## tetragonal rutile SnO2, Be-on-Sn substitution (BeSn), 1 of 16 replaced
r2SCAN results
energy of substitution: 4.11 eV

## monoclinic ScYK2Te4 [No. 10], P-on-Te substitution (PTe) (next to 3 K, 1 Sc and 2 Y), 1 of 16 replaced
SCAN+rVV10 results
remark: doubtful: it includes the strain energy of another functional's geometry
energy of substitution: 1.73 eV

## hexagonal Ga2RuHf6 [No. 189], Ge-on-Ga substitution (GeGa), 1 of 6 replaced
HSE06 results
energy of substitution: -0.64 eV

## rhombohedral SnPb3Te4 [No. 166], Sb-on-Te substitution (SbTe) (next to 3 Pb and 3 Sn), 1 of 16 replaced
PET-OMat-S (machine-learned potential) results
energy of substitution: 0.98 eV

## monoclinic WB [No. 15], Pt-on-W substitution (PtW), 1 of 14 replaced
r²SCAN+SOC results
energy of substitution: 2.02 eV

## tetragonal GaZn2AgSe4 [No. 121], P-on-Se substitution (PSe), 1 of 16 replaced
vdW-DF-C09 results
remark: doubtful: it includes the strain energy of another functional's geometry
energy of substitution: 1.55 eV

## SnPSe3 [P21/c], Ga substituting for Sn, 1 in 8
PBEsol results
energy of substitution: 0.88 eV

## monoclinic Ni2Zr2Si3 [No. 11], Hf-on-Zr substitution (HfZr) (9-fold site), 1 of 8 replaced
PET-OMat-S (machine-learned potential) results
energy of substitution: 0.38 eV

## 4Hb-TaS2 [P63/mmc], Pd substituting for Ta (site 1 of 2), 1 in 12
LDA results
remark: doubtful: it includes the strain energy of another functional's geometry
energy of substitution: 3.24 eV

## BaP10 [Cmc21], Sb substituting for P (site 6 of 8), 1 in 60
r²SCAN+rVV10 results
energy of substitution: 0.90 eV

## tetragonal Ni2HfSi2 [No. 139], Fe-on-Si substitution (FeSi), 1 of 10 replaced
PET-OMat-S (machine-learned potential) results
energy of substitution: 2.24 eV

## orthorhombic SnCoCuS4 [No. 74], Sb-on-Co substitution (SbCo), 1 of 4 replaced
PET-OMat-S (machine-learned potential) results
energy of substitution: 0.91 eV